Ga dangling bond (backed by three N) with Si in place of the Ga near the interface of Al2O3 on Al0.25Ga0.75N(0001), Al₂O₃/Al₀.₂₅Ga₀.₇₅N interface 1, gallium-polar (0001) orientation of the Al₀.₂₅Ga₀.₇₅N, 0.8 Å into the Al₀.₂₅Ga₀.₇₅N
functional: r2SCAN meta-GGA
remark: one site in one model; the defect moves or rebonds away from this site; its depth differs with its charge; the same calculation in HSE06 missed its lab check
thermodynamic charge-state transition energy (+2/+1) from the valence band top of Al₀.₂₅Ga₀.₇₅N: 1.62 eV